Calculated properties

## Al4MgNa6O12Sn (C2)
r2SCAN meta-GGA results
mean atomic volume: 10.0 Å^3/atom